## trigonal Li18Pb5Si3 (P3m1)
GGA-PBE results
DOS within ~0.4 eV of EF: 0.230 states/eV per atom

## monoclinic AlB4N3Sb2 (Cm)
GGA-PBEsol results
E_form: -0.31 eV/atom

## MgCdSe2 (P3m1)
GGA-PBE results
volume per atom: 28.3 Å3/atom

## A-type Lu2O3 (P-3m1)
GGA-PBEsol results
C33: 199.5 GPa
C44: 88.64 GPa
Voigt-Reuss-Hill Poisson ratio ν_VRH: 0.362
longitudinal sound velocity vl (polycrystalline): 4.663 km s⁻¹
S-wave velocity of the polycrystalline material: 2.167 km s⁻¹
θD from the mean sound velocity: 312.4 K
experimental value: Lu2O3 (Mn2O3 type, Ia-3): Poisson's ratio 0.287 (polycrystal, 293 K, 96% dense, resonance), longitudinal speed of sound 5.073 km/s (polycrystal, 293 K, 96% dense, resonance), transverse speed of sound 2.772 km/s (polycrystal, 293 K, 96% dense, resonance), Debye temperature 376.1 K (polycrystal, 293 K, from elastic constants, 96% dense)